PET-OMat-S (machine-learned potential) gives tetragonal RhTa (P4/mmm) an E_f of -0.47 eV per atom.
MACE-MPA-0 (machine-learned potential) gives hexagonal Zr8Lu (P6/mmm) an E_f of 0.03 eV per atom.
optB88-vdW gives trigonal ZnCoSr2O2S2 (P3m1) (remark: doubtful: it includes the strain energy of another functional's geometry) an E_f of -2.04 eV per atom.
LAK predicts that tetragonal MoCuO4 (P4/nbm) (remark: doubtful: it includes the strain energy of another functional's geometry) has an E_f of -1.59 eV per atom. Experimentally, MoCuO4 (P-1) has a formation enthalpy of -226.6 kcal/mol.